Calculations on rhombohedral NaOsF$_6$ (#166) with HSE12 yield a lowest optical phonon at the zone centre (negative if imaginary) of -80.85 cm⁻¹.
Calculations on cubic calcium fluosilicate (#225) with PBEsol yield a Poisson's ratio (Hill average) of 0.316, a longitudinal speed of sound in a polycrystal of 6.489 km/s, a transverse speed of sound in a polycrystal of 3.364 km/s and an elastic Debye temperature of 452.3 K.
Calculations on monoclinic Al$_3$PAsSb (#8) with PBEsol (remark: doubtful) yield a mean electronic relative permittivity of 10.19, a mean lattice thermal conductivity at 300 K of 27.80 W/(m K), a mean lattice thermal conductivity at 300 K with a single isotope of each element of 28.16 W/(m K) and a long-wavelength refractive index (mean over directions) of 3.192.
With r2SCAN, we obtain for orthorhombic Sc$_6$Pd$_3$Li$_2$Ag (#71) a volume of 18.6 Å³ per atom.
With r²SCAN0, we obtain for K2BaSrI6 (R3) a calculated smallest direct gap of 6.087 eV.
With sX-LDA, we obtain for rhombohedral H$_4$SnNCl$_3$ (#146) a volume of 18.2 Å³ per atom.
Calculations on CaSc2ZrO6 (R-3) with r2SCAN yield a lowest optical phonon at the zone centre (negative if imaginary) of 159.2 cm⁻¹.
With PBEsol, we obtain for SrAg5 (F-43m) (at 2 GPa) (remark: doubtful) a density of states within about 0.2 eV of the Fermi level of 0.511 states/eV per atom.